Compound & Space group & Case & Functional & Remark & Result \\
\hline
Ba$_2$CuWO$_6$ & I4/mmm & (101) slab, terminated by a half-occupied layer of Cu over BaO$_2$, from the bulk band edges & hybrid DFT (HSE06) & - & VBM depth below vacuum 5.6 eV \\
Cu$_2$MoSe$_4$ & P$\bar{4}$2m & interstitial H atom & hybrid DFT (HSE06) & further charges may be stable & (+/0) level relative to the valence band maximum 0.61 eV; donor ionization energy (+/0) 0.74 eV \\
InAlP$_2$ & P$\bar{4}$m2 & Al vacancy, Δμ at the growth limit of lowest defect ΔH$_f$ & r2SCAN with HSE06 band edges & - & energy of formation for net charge +3 with the electron chemical potential at the VBM 1.29 eV; energy of formation for net charge +2 with the electron chemical potential at the VBM 1.71 eV; energy of formation for net charge +1 with the electron chemical potential at the VBM 1.81 eV; energy of formation for net charge 0 with the electron chemical potential at the VBM 3.33 eV; energy of formation for net charge -1 with the electron chemical potential at the VBM 4.49 eV; energy of formation for net charge -2 with the electron chemical potential at the VBM 5.52 eV \\
InSiTe$_3$ & C2/m & Se on the Te site, lattice site 8j, frac. coords. 0.24 0.17 0.74, grown under conditions where the defect forms most readily & r2SCAN+rVV10 with HSE06 band edges & - & formation energy ΔE$_f$ with the Fermi level at the center of the bandgap 0.09 eV \\
SrPdF$_4$ & I4/mcm & (101) slab, terminated by F over Pd, from the bulk band edges & DFT (r2SCAN) & - & electron affinity 4.9 eV \\
Sr$_3$BN$_3$ & P4/mmm & Li on the Sr site, 2h site at (0.5, 0.5, 0.29) & DD-RSH-CAM & further charges may be stable & acceptor ionization energy (0/-) 0.39 eV; (0/-) level's depth below the conduction band minimum 1.40 eV \\
BaB$_{12}$H$_{12}$ (barium closo-dodecaborate) & P31c & (10$\bar{1}$0) slab, terminated by H (out of BH$_2$) over a half-occupied layer of H, BH (out of BH$_2$) and BH & DFT (r2SCAN) & - & E$_{surf}$ 0.2 J/m2 \\
RhIr$_5$B$_4$ & C2/m & (20$\bar{1}$) slab, terminated by a half-occupied layer of Rh over IrB & DFT (r2SCAN) & - & E$_{surf}$ 2.7 J/m2 \\
(0 0 1) KNiGa2(PO4)3·2H2O surface & C2/c & O-terminated, with a half-occupied layer of H and OH beneath & r2SCAN+U & - & atom-projected moment m of the Ni atoms closest to the surface 1.68 Bohr magnetons \\
Y$_3$IrO$_6$ & R$\bar{3}$ & interstitial H atom, Δμ at the growth limit of lowest defect ΔH$_f$ & r2SCAN with HSE06 band edges & - & energy of formation for net charge +1 with the electron chemical potential at the VBM 0.61 eV; energy of formation for net charge 0 with the electron chemical potential at the VBM 2.94 eV; energy of formation for net charge -1 with the electron chemical potential at the VBM 4.02 eV \\
Sc4SeS5 & C2/m & interstitial H, in the growth that favours it most & r2SCAN with HSE06 band edges & - & formation energy ΔE$_f$ with the Fermi level at the center of the bandgap 0.02 eV \\
Suzuki-type Na$_6$CdCl$_8$ & - & Li on the Cd site, Δμ at the growth limit of lowest defect ΔH$_f$ & r2SCAN with HSE06 band edges & - & formation energy ΔE$_f$ with the Fermi level at the center of the bandgap 0.56 eV \\
SrCa$_8$As$_6$ & R$\bar{3}$ & Ca self-interstitial & hybrid DFT (HSE06) & further charges may be stable & (2+/+) level relative to the valence band maximum 1.81 eV; (2+/+) level's depth below the conduction band minimum 0.24 eV; (+/0) level relative to the valence band maximum 1.99 eV; donor ionization energy (+/0) 0.06 eV \\
HoPt$_2$ & Fd$\bar{3}$m & (111) slab, terminated by a half-occupied layer of Pt over Ho & DFT (r2SCAN) & - & work function Φ 3.6 eV \\
Rh$_3$Bi$_2$Te$_2$ & C2/m & - & r2SCAN+rVV10 & - & nearest-neighbour Rh–Te distance 2.56 Å; nearest-neighbour Rh–Bi distance 2.67 Å \\
Ti$_2$S$_3$ (titanium sesquisulfide) & R$\bar{3}$ & (0001) slab, terminated by a half-occupied layer of Ti over 3 S & DFT (r2SCAN) & - & isotropic surface stress f (tensile positive) -0.7 N/m \\
hexagonal delafossite copper scandium oxide & - & N on the O site & r2SCAN with HSE06 band edges & further charges may be stable & luminescence band width at 300 K for capture of an electron by the defect with charge 0 0.45 eV \\
ZnAl2Te4 & I-4 & (110) surface, ending in half a plane of AlTe2 over Te, from the bulk band edges & r2SCAN+rVV10 & - & VBM depth below vacuum 6.0 eV \\
Ga1.917Gd0.083O3 & C2/m & random alloy & DFT (r2SCAN) & - & mixing enthalpy 17.4 meV atom⁻¹; symmetric Margules parameter W 1.092 eV per shared site; net spin moment m$_s$ 0.12 μ_B/atom; calculated density 6.02 g/cm³; deviation from Vegard's law, (V − V$_{Vegard}$)/V$_{Vegard}$ 0.8 % \\
Hf$_3$GeO$_8$ & I$\bar{4}$2m & Sb on the Ge site & r2SCAN with HSE06 band edges & - & (+/-) level relative to the valence band maximum 4.02 eV; (+/-) level's depth below the conduction band minimum 2.37 eV \\
EuV$_2$O$_2$F$_8$ & P$\bar{1}$ & - & r2SCAN+rVV10 & - & exfoliation energy normalised by in-plane area 17.3 meV/Å²; layer exfoliation energy (ΔE$_{exf}$) 34 meV atom⁻¹; monolayer density of states at the Fermi level 0.71 per eV per atom; single-layer work function Φ 6.67 eV \\
perovskite copper(II) selenite & Pnma & (001) slab, terminated by O over 2 O & DFT (r2SCAN) & - & lowest empty surface level below the bottom of the conduction band 0.11 eV; isotropic surface stress f (tensile positive) 0.0 N/m \\
ThPoO & P4/nmm & - & r2SCAN+rVV10 & - & layer thickness d (between outermost atomic centres) 6.11 Å; single-layer strain on separation from the parent crystal -0.3 %; d$_{interlayer}$ (bulk) 9.03 Å; min. interlayer contact length 4.14 Å \\
ThCr2Si2-type LaCo$_2$P$_2$ & - & (103) slab, terminated by Co over P & DFT (r2SCAN) & - & E$_{surf}$ 1.1 J/m2 \\